Simulation summary

* Mg4PdAg (No. 123): N12 lowest optical phonon frequency at Γ (imaginary shown as negative) 70.98 cm-1